r2SCAN+rVV10 run on hydroxylated anatase TiO2(001), with 4.7 terminal OH per nm², surface O atom (bonded to Ti, and to Zr of the adsorbate; 0.5 Å below the adsorbate-free surface's top heavy atom) beside the adsorbed product of the step O-H* + ZrCl4 → O-ZrCl3* + HCl, coverage 0.78 per nm² (remark: the real surface's full reconstruction is left out; the product may have lower forms) finished: d(O–Ti) = 1.79 angstrom, distance from surface O to the bonded Zr atom of the adsorbate = 1.95 angstrom